Calculations on CoPt2Cu3 (Pmmm) (+1% biaxial strain in the (001) plane) with DFT-LDA yield a mean density of states in a window of roughly ±0.2 eV centred on EF of 0.735 states/eV per atom, a spin polarization near the Fermi level of -44.64 %, a maximum spin magnetic moment on a single atom of 1.772 μB, a local orbital moment on the most magnetic species of 0.013 μB, an E(ε) − E(0) of 2.780 meV per atom and an average of the two in-plane principal stresses (tension taken as positive) of 3.575 GPa.
Calculations on Fe3CoPtNi7 (Pmm2) with optB86b-vdW yield a net magnetization of 1.24 μB per atom.